Computed values

Calculations on a delafossite PtCoO$_{2}$ (0001)/trigonal Ti$_{2}$O (0001) junction, fit 3 with r²SCAN+rVV10 yield a work of separation of 8.50 J/m², a closest atomic contact across the interface of 2.58 Å and a contact potential difference Φ(PtCoO$_{2}$) − Φ(Ti$_{2}$O) of 0.143 eV.
Calculations on Ta$_{4}$C$_{2}$N in P-3m1 with r²SCAN+rVV10 yield a calculated E$_{gap}$ of 0.0 eV.
Calculations on P6/mmm TiB2(0001) on P63mc AlN(11-20), fit 4 with r²SCAN+rVV10 yield a closest atomic contact across the interface of 2.15 Å and an interface dipole Δ of 1.42 eV.
Calculations on a hexagonal Ta$_{5}$N$_{6}$ (0001)/orthorhombic ScAlO$_{3}$ (110) junction with r²SCAN+rVV10 yield a closest atomic contact across the interface of 1.97 Å and an interface dipole Δ of 0.231 eV.
Calculations on the K$_{0.5}$Ag$_{0.5}$TaO$_{3}$/AgSbO$_{3}$ heterojunction, strained to LSAT (001) with a dielectric-dependent hybrid with spin–orbit coupling yield a valence band lineup (K$_{0.5}$Ag$_{0.5}$TaO$_{3}$ measured from AgSbO$_{3}$) of -0.245 eV, a calculated energy gap of K$_{0.5}$Ag$_{0.5}$TaO$_{3}$ of 3.32 eV and a calculated energy gap of AgSbO$_{3}$ of 1.09 eV.
Calculations on Fm-3m Ag(111) on F-43m SiC(110) with r²SCAN+rVV10 with HSE06 band edges (remark: this method failed a lab check: a barrier's change between two metals on one substrate) yield a Φ$_{Bn}$ of 0.663 eV and a Φ$_{Bp}$ of 1.56 eV. As measured, Ag on SiC (6H) has a Schottky barrier for electrons of 1.45 eV (n-type, cleaved in vacuum, C-V) and a Schottky barrier for holes of 1.15 eV (p-type, photoresponse).
Calculations on monoclinic BiO$_{2}$ (100) covered by polar orthorhombic ZrO$_{2}$ (210) with r²SCAN+rVV10 with HSE06 band edges yield a valence band lineup (ZrO$_{2}$ measured from BiO$_{2}$) of -0.182 eV and a conduction band lineup (ZrO$_{2}$ measured from BiO$_{2}$) of 3.01 eV.
With r²SCAN+rVV10 with HSE06 band edges, we obtain for rhombohedral Bi$_{2}$Te$_{3}$ (0001) covered by ε-GaSe (0001) a valence band lineup (GaSe measured from Bi$_{2}$Te$_{3}$) of -0.116 eV and a conduction band lineup (GaSe measured from Bi$_{2}$Te$_{3}$) of 1.40 eV.
With DFT (r2SCAN), we obtain for TaYPbO$_{6}$ in C2/c a formation enthalpy of -2.6 eV atom⁻¹.
With r²SCAN+rVV10, we obtain for a hexagonal Mg (0001)/cubic perovskite KTaO$_{3}$ (110) junction (remark: this method failed a lab check: work of separation) a work of separation of 1.12 J/m².
With r²SCAN+rVV10, we obtain for a fcc Ni (100)/cubic NaCl (100) junction a closest atomic contact across the interface of 2.77 Å and an interface dipole Δ of 2.12 eV.
With r²SCAN+rVV10, we obtain for an orthorhombic Ni$_{2}$Si (001)/cubic CdF$_{2}$ (111) junction (remark: this method failed a lab check: work of separation) a work of separation of 0.892 J/m².
Calculations on HfBe$_{2}$F$_{8}$ in I4$_{1}$/acd with hybrid DFT (HSE06) yield a calculated minimum direct band gap of 9.16 eV.
Calculations on rhombohedral InGaZnO$_{4}$ (11-20) covered by cubic BeSe (110) with r²SCAN+rVV10 with HSE06 band edges yield a valence band lineup (BeSe measured from InGaZnO$_{4}$) of 2.38 eV and a conduction band lineup (BeSe measured from InGaZnO$_{4}$) of 2.72 eV.
Calculations on PbSb2O6 in P-31m with DFT (r2SCAN) yield a crystal density of 6.85 g/cm3, a decomposition energy (negative if stable) of -82 meV/atom and a cohesive energy (E$_{coh}$) of 4.32 eV atom⁻¹.
With r²SCAN+rVV10 with HSE06 band edges, we obtain for trigonal MgAl$_{2}$C$_{2}$ (0001) covered by α-Li$_{2}$O (111) a valence band lineup (Li$_{2}$O measured from MgAl$_{2}$C$_{2}$) of -4.76 eV and a conduction band lineup (Li$_{2}$O measured from MgAl$_{2}$C$_{2}$) of -0.616 eV.